First-principles data

Crystal; Space group; Case; Theory; Remark; Result
orthorhombic MnFe₃Pt₂Pd₂; #47; -; RPBE; -; "density of electronic states g(E) within roughly 0.2 eV on either side of the Fermi level 0.947 states/eV per atom; spin polarisation in the vicinity of the Fermi level -52.07 %; largest atomic spin magnetic moment 3.321 Bohr magnetons"
trigonal TiS₂; #164; -; MS2; doubtful; density of electronic states g(E) within roughly 0.2 eV on either side of the Fermi level 0.093 states/eV per atom
CaAgZn; C2/m; +1.5% biaxial strain in the (001) plane, other dimensions held; WC; -; "density of electronic states g(E) within roughly 0.2 eV on either side of the Fermi level 0.552 states/eV per atom; energy relative to the unstrained structure 4.499 meV per atom; average of the two in-plane principal stresses (tension taken as positive) 2.141 GPa"
tetragonal WSi₂; -; +2.4% uniaxial deformation along [110], cell otherwise fixed; AM05; -; density of electronic states g(E) within roughly 0.2 eV on either side of the Fermi level 0.086 states/eV per atom
SnGe6C; P3m1; +3% uniaxial strain along [0001], other dimensions held; LDA; -; "density of electronic states g(E) within roughly 0.2 eV on either side of the Fermi level 0.057 states/eV per atom; energy relative to the unstrained structure 10.44 meV per atom; tension-positive uniaxial stress 5.302 GPa"
orthorhombic Nb₃Mo₃PtAl; #25; -; vdW-DF-C09; -; density of electronic states g(E) within roughly 0.2 eV on either side of the Fermi level 1.155 states/eV per atom
hexagonal InAu₂Sb; #187; -; r2SCAN; -; "density of electronic states g(E) within roughly 0.2 eV on either side of the Fermi level 0.339 states/eV per atom; average Fermi velocity 9.678 10⁵ m/s"
AuCl; I4/mmm; -; r2SCAN+rVV10; -; "density of electronic states g(E) within roughly 0.2 eV on either side of the Fermi level 0.300 states/eV per atom; average Fermi velocity 6.023 10⁵ m/s"